{"compound": "MnRuPdGa", "space_group": "#216", "method": "r²SCAN", "E_f [eV/atom]": -0.43}
{"compound": "Cs₄Na₂ScGaF₁₂", "space_group": "#166", "method": "r²SCAN", "E_f [eV/atom]": -3.33}
{"compound": "Pt₅GaAs", "space_group": "#123", "method": "r²SCAN", "E_f [eV/atom]": -0.39}
{"compound": "CaPd₂In₄", "space_group": "#62", "method": "r²SCAN", "E_f [eV/atom]": -0.59}
{"compound": "Cs₃Sr₄F₁₂", "space_group": "#204", "method": "r²SCAN", "E_f [eV/atom]": -3.50}
{"compound": "Sr₆P₂NCl₃", "space_group": "#12", "method": "r2SCAN+rVV10", "E_f [eV/atom]": -1.87}
{"compound": "Ti₃Mn₂Ag", "space_group": "#123", "method": "r²SCAN", "E_f [eV/atom]": -0.08}
{"compound": "YZr2Ir2In3", "space_group": "Amm2", "method": "r²SCAN", "E_f [eV/atom]": -0.72}
{"compound": "VNi14Al", "space_group": "P4/mmm", "method": "r²SCAN", "E_f [eV/atom]": -0.14}
{"compound": "HgC₃NH₄Cl₂", "space_group": "#2", "method": "r2SCAN+rVV10", "E_f [eV/atom]": -0.29}
{"compound": "ScPdPtSn", "space_group": "F-43m", "method": "r²SCAN", "E_f [eV/atom]": -0.94}
{"compound": "Ba₄Ca₅", "space_group": "#139", "method": "r²SCAN", "E_f [eV/atom]": 0.04}
{"compound": "La₂Tc₂Br", "space_group": "#194", "method": "r2SCAN+rVV10", "E_f [eV/atom]": -0.74}
{"compound": "EuBr₂·H₂O", "space_group": "#62", "method": "r²SCAN", "E_f [eV/atom]": -1.72}
{"compound": "BaSr₂Ca₄", "space_group": "#156", "method": "r²SCAN", "E_f [eV/atom]": 0.01}
{"compound": "BaPb3Cl8", "space_group": "I4/mmm", "method": "r2SCAN+rVV10", "E_f [eV/atom]": -1.82}
{"compound": "HoCoIn₅", "space_group": "#123", "method": "r²SCAN", "E_f [eV/atom]": -0.30}
{"compound": "Ti3Pd4Si4", "space_group": "Immm", "method": "r²SCAN", "E_f [eV/atom]": -0.73}
{"compound": "CsCl-type LaMg", "method": "r²SCAN", "E_f [eV/atom]": -0.12, "measured": "formation enthalpy = -24.3 kJ/mol, or -0.126 eV/atom (298 K)"}
{"compound": "Ba₂MnScS₅", "space_group": "#36", "method": "r2SCAN+rVV10", "E_f [eV/atom]": -1.96}
{"compound": "RhPtAu₂Bi₆", "space_group": "#14", "method": "r2SCAN+rVV10", "E_f [eV/atom]": -0.07}
{"compound": "Fe₄Pd₅Pt₂", "space_group": "#12", "method": "r²SCAN", "E_f [eV/atom]": -0.19}
{"compound": "Mg₄GaSi₃", "space_group": "#25", "method": "r²SCAN", "E_f [eV/atom]": -0.05}
{"compound": "Ba₈SbAs₃Br₄", "space_group": "#166", "method": "r2SCAN+rVV10", "E_f [eV/atom]": -1.86}
{"compound": "CaRhSn₅", "space_group": "#123", "method": "r²SCAN", "E_f [eV/atom]": -0.33}
{"compound": "CaAg₁₀Zn₂", "space_group": "#69", "method": "r²SCAN", "E_f [eV/atom]": -0.09}
{"compound": "LaNi₂Si", "space_group": "#194", "method": "r²SCAN", "E_f [eV/atom]": -0.65}
{"compound": "SnGe₂As₄", "space_group": "#111", "method": "r2SCAN+rVV10", "E_f [eV/atom]": -0.01}
{"compound": "Ce₃V₂N₆", "space_group": "#139", "method": "r²SCAN", "E_f [eV/atom]": -1.58}
{"compound": "CsLaSiO4", "space_group": "P21/m", "method": "r²SCAN", "E_f [eV/atom]": -3.11}
{"compound": "CuIn₂Se₄", "space_group": "#12", "method": "r2SCAN+rVV10", "E_f [eV/atom]": -0.47}
{"compound": "CoFeF₄", "space_group": "#30", "method": "r2SCAN+U", "E_f [eV/atom]": -2.43}